Calculated properties

Calculations on Mg$_{\mathrm{Ca}}$ in CaO with r²SCAN with HSE06 band edges yield a number of unpaired electrons in the +1 charge state of 1 and a number of unpaired electrons in the 0 charge state of 0.00.
Calculations on O$_{\mathrm{i}}$ in (H$_3$O)LiSO$_4$ in Pna2$_1$ with r²SCAN with HSE06 band edges yield a number of unpaired electrons in the +2 charge state of 0.00, a number of unpaired electrons in the +1 charge state of 1, a number of unpaired electrons in the 0 charge state of 0.00, a number of unpaired electrons in the -1 charge state of 1 and a number of unpaired electrons in the -2 charge state of 0.00.
Calculations on Cd vacancy in Mg5CdO6 in C2/m with r²SCAN with HSE06 band edges (remark: further charges may be stable) yield a number of unpaired electrons in the -1 charge state of 1 and a number of unpaired electrons in the -2 charge state of 0.00.
With r²SCAN with HSE06 band edges, we obtain for N$_{\mathrm{Ge}}$ in Ge$_3$Si$_{13}$ in P1 (site 1a at 0 0 0) a number of unpaired electrons in the +1 charge state of 0.00, a number of unpaired electrons in the 0 charge state of 1 and a number of unpaired electrons in the -1 charge state of 0.00.